β-N4Si3 (P63/m, no. 176), Rh-for-Si substitution, defect charge of +1 by r2SCAN (remark: such values missed their lab check) → initial-state N 1s BE shift vs. pristine bulk (one atom, 1.8 Å from defect center) 2.31 eV, initial-state N 1s core-level binding energy shift relative to the pristine crystal, averaged over 2 atoms at 1.9 Å from the defect center (lower value of 2 inequivalent site types at that distance) 1.17 eV, initial-state N 1s core-level binding energy shift relative to the pristine crystal for an atom 1.9 Å from the defect center (higher value of 2 inequivalent site types at that distance) 1.44 eV, initial-state N 1s BE shift vs. pristine bulk (one atom, 2.7 Å from defect center) 1.31 eV, N 1s core-electron binding energy shift ΔCEBE referenced to defect-free bulk (initial-state model, mean of 2 atoms at a distance of 3.3 Å from the defect centre) 0.62 eV, N 1s core-electron binding energy shift ΔCEBE referenced to defect-free bulk (initial-state model, mean of 2 atoms at a distance of 4.0 Å from the defect centre) 0.65 eV
GaN, interstitial Li atom, defect charge of +1 by r2SCAN (remark: such values missed their lab check) → N 1s core-electron binding energy shift ΔCEBE referenced to defect-free bulk (initial-state model, mean of 3 atoms at a distance of 1.9 Å from the defect centre) 0.62 eV, N 1s core-electron binding energy shift ΔCEBE referenced to defect-free bulk (initial-state model, mean of 3 atoms at a distance of 2.6 Å from the defect centre) 0.54 eV, N 1s core-electron binding energy shift ΔCEBE referenced to defect-free bulk (initial-state model, mean of 3 atoms at a distance of 3.8 Å from the defect centre) 0.37 eV
sinoite (N2OSi2), interstitial H atom paired with a C-for-N substitution, defect charge of 0 by r2SCAN (remark: such values missed their lab check) → initial-state N 1s core-level binding energy shift relative to the pristine crystal for an atom 3.1 Å from the defect center (higher value of 2 inequivalent site types at that distance) 0.20 eV, N 1s binding energy shift from the defect-free crystal in the initial-state approximation, for one atom 3.3 Å from the defect centre (lower value of 2 site types at this distance) -0.01 eV, initial-state N 1s core-level binding energy shift relative to the pristine crystal for an atom 3.3 Å from the defect center (higher value of 2 inequivalent site types at that distance) 0.08 eV, initial-state O 1s BE shift vs. pristine bulk (one atom, 3.3 Å from defect center) 0.13 eV
AlN, Ir-for-Al substitution, defect charge of +2 by r2SCAN (remark: such values missed their lab check) → N 1s core-electron binding energy shift ΔCEBE referenced to defect-free bulk (initial-state model, mean of 3 atoms at a distance of 1.9 Å from the defect centre) 2.82 eV, initial-state N 1s BE shift vs. pristine bulk (one atom, 2.0 Å from defect center) 2.50 eV, initial-state N 1s BE shift vs. pristine bulk (one atom, 2.8 Å from defect center) 1.58 eV